Calculated properties

VBeH (vanadium beryllium hydride) [Cmcm, #63] by r2SCAN meta-GGA -> average Bader charge of V 0.75 e, average Bader charge of Be 0.84 e, average Bader charge of H -0.70 e